According to r2SCAN, B-V2O5 (C2/c) has a hole effective mass (harmonic mean over directions) of 1.805 m_0.
According to HSE06+D3, a 2D sheet of SnPt₂Se₆ (P3̄1m) (thickness of 2 layers) (remark: doubtful) has a hole effective mass (harmonic mean over directions) of 1.016 m_0.
According to WC, K₃AgH₄ (Imm2) (remark: doubtful) has a hole effective mass (harmonic mean over directions) of 1.375 m_0.
At the PBEsol level, ZnVO₃ (P1̄) (remark: doubtful: the gap is so narrow that the bands may be inverted) shows a hole effective mass (harmonic mean over directions) of 5.528 m_0.
At the r2SCAN level, Ga3Al2As4Sb (Cm) shows a hole effective mass (harmonic mean over directions) of 0.179 m_0.
According to LDA, a 2D sheet of Ca₂PbI₆ (P3̄1m) (layer count 1) has a hole effective mass (harmonic mean over directions) of 1.276 m_0.
At the PBEsol level, Y₂Ni₂O₅ (P4₂/m) (remark: doubtful: two programs disagree under PBEsol) shows a hole effective mass (harmonic mean over directions) of 7.186 m_0.
At the r2SCAN+rVV10 level, a 2D sheet of Ge₂O₃ (R3̄) (layer count 1) shows a hole effective mass (harmonic mean over directions) of 1.248 m_0.